Calculated properties

With DFT-PBEsol, we obtain for Cs2NaLaBr5Cl (I4mm) (remark: doubtful: the cell and its end members may not have kept one structure) an energy of mixing ΔE_mix (reference states: Cs2NaLaCl6 and Cs2NaLaBr6, both in space group I4/mmm) of 0.661 meV per atom.